Computed values

When Pca2₁ HfO2 (coherent (nucleation-free) switching with polar-spacer role reversal, (011) film, -1% biaxial strain) is calculated with r2SCAN (remark: not checked against measurements), the ΔE_sw (switching barrier) is 82.0 meV per formula unit and the P_s along c (ΔP/2) is 54.5 μC cm⁻². When interstitial chlorine in amorphous In2O3 (at a site where it rests at charge -1 as a chloride ion, with Cl bonded to In at 2.67 Å, In at 2.84 Å, In at 2.87 Å, In at 2.88 Å, Fermi level at the conduction band minimum, against ½Cl2) is calculated with HSE06 (relaxed in HSE06) (remark: a learned potential made the glass; not checked against measurements; one site in one model), the ΔE_f (charge -1) is -0.34 eV.